DFT results

tetragonal I2Rb (I4/mmm, #139) by WC (remark: without LO-TO splitting) => top optical phonon 161 cm-1
hexagonal AlNiSc (P6_3/mmc, #194) by DFT (r2SCAN) => energy of formation -0.57 eV/atom
orthorhombic GaSSe (Pmna, #53) by DFT (r2SCAN) => volume 24.4 Å³/atom
KCd2BO3BrCl (R3) by Hartree-Fock => shear modulus (Hill average) 10.17 GPa, Young's modulus (Hill average) 26.80 GPa, elastic constant C11 60.38 GPa, elastic constant C12 20.32 GPa, elastic constant C13 13.88 GPa
tetragonal MgMoRh2 (P4/mmm, #123) by PET-OMat-S (machine-learned potential) => elastic constant C44 110.5 GPa, Poisson's ratio (Hill average) 0.279, longitudinal speed of sound in a polycrystal 5.516 km/s, transverse speed of sound in a polycrystal 3.054 km/s, elastic Debye temperature 410.8 K
tetragonal NbRe2Zr (P4/mmm, #123), +3.38% shear strain between [100] and [001] by HSEsol => density of states within about 0.2 eV of the Fermi level 0.471 states/eV per atom, mean Fermi velocity 6.297 10⁵ m/s, energy relative to the unstrained cell 5.316 meV/atom, shear stress 3.306 GPa
monoclinic CdCu2GeSeTe3 (Cm, #8), +1.5% biaxial strain in the (001) plane, other dimensions held by DFT (r2SCAN) => mean distance to the nearest neighbour 2.541 Å, shortest distance from Te to its first shell of neighbours 2.589 Å, longest distance from Te to its first shell of neighbours 2.885 Å
tetragonal CsO2RbZn (I4mm, #107) by evGW0@r2SCAN => computed band gap 4.35 eV
orthorhombic Cr3TiW2 (Amm2, #38) by AM05 (remark: doubtful: it includes the strain energy of another functional's geometry) => energy of formation 0.02 eV/atom
trigonal GeSiW (P3_212, #153) by BEEF-vdW => volume 14.5 Å³/atom
tetragonal AlLaLi2O4 (I-42m, #121), +1.6% biaxial strain in the (110) plane by DFT (r2SCAN) => energy relative to the unstrained cell 3.104 meV/atom, mean in-plane stress, positive in tension 2.678 GPa
monoclinic ordered Mg0.6Zn0.4O (C2/m, #12), +1.5% biaxial strain in the (010) plane, other dimensions held by rigid-ion Morse (force field) => lowest optical phonon at the zone centre (negative if imaginary) 136.9 cm⁻¹
RuCu7 (Fm-3m) by PET-OMat-S (machine-learned potential) => shear modulus (Hill average) 48.32 GPa, Young's modulus (Hill average) 131.3 GPa, elastic constant C11 184.3 GPa, elastic constant C12 139.5 GPa, elastic constant C44 80.34 GPa, Poisson's ratio (Hill average) 0.358
orthorhombic Al2Mo (Cmcm, #63) by DFT (PBEsol) (remark: doubtful) => Drude plasma energy (mean over directions) 1.953 eV, resistivity times mean free path, ρλ (mean over directions) 34.68 10⁻¹⁶ Ω m²
rhombohedral SnZn3 (R-3m, #166) by PET-OMat-S (machine-learned potential) => bulk modulus 52 GPa
tetragonal Al4GaN2P3 (I-4m2, #119), +0.8% biaxial strain in the (001) plane by hybrid DFT (HSE06) => computed smallest direct gap 0.677 eV, energy relative to the unstrained cell 1.082 meV/atom, mean in-plane stress, positive in tension 1.366 GPa
Zn7S6Te (Imm2) by Stillinger-Weber (force field) => elastic Debye temperature 312.1 K
rhombohedral Hg3Mg2OTe4 (R3m, #160) by DFT (r2SCAN) => computed band gap 0.00 eV
B2 CoTi (Pm-3m, #221) by DFT (LDA) => net moment 0.00 μB/atom
rhombohedral AuCoS2 (R-3m, #166) by LDA+SOC (remark: doubtful: the gap is so narrow that the bands may be crossed or inverted) => computed band gap 0.03 eV
tetragonal Mg3RhSc4 (P4/mmm, #123) by DFT (PBEsol) => energy of formation -0.26 eV/atom
tetragonal CrNi4 (I4/m, #87), on the lattice of WNi4 by r2SCAN+rVV10 => density of states within about 0.2 eV of the Fermi level 1.300 states/eV per atom
Si2Ge3C (Imm2), at 5 GPa by GFN1-xTB (tight binding) => volume 18.5 Å³/atom
rhombohedral As2BaO4 (R-3m, #166) by r2SCAN+D4 => volume 16.9 Å³/atom
half-Heusler BiPdSc by DFT (r2SCAN) => shear modulus (Hill average) 40.93 GPa, Young's modulus (Hill average) 107.6 GPa, elastic constant C11 140.5 GPa, elastic constant C12 74.47 GPa, elastic constant C44 47.27 GPa, Poisson's ratio (Hill average) 0.314
tetragonal GePt3Y (P4mm, #99) by PET-MAD-S 1.6 (machine-learned potential) (remark: without LO-TO splitting) => top optical phonon 296 cm-1
triclinic AgAuN4Te2 (P-1, #2) by r2SCAN+D3(BJ) => volume 26.2 Å³/atom
monoclinic Au4Cs3I2Rb3 (C2/m, #12) by DFT (PBEsol) => energy of formation -0.60 eV/atom
tetragonal Al3Cu3Se8Si (P-4, #81) by DFT (r2SCAN) (remark: without LO-TO splitting) => top optical phonon 428 cm-1
orthorhombic RuV3 (Immm, #71) by SevenNet-l3i5 (machine-learned potential) => energy of formation -0.17 eV/atom
thortveitite-type O7Sc2Si2 by DFT (r2SCAN) => computed smallest direct gap 5.116 eV
tetragonal As2CsKMg2 (P4mm, #99) by DFT (PBEsol) (remark: doubtful) => static permittivity 12.2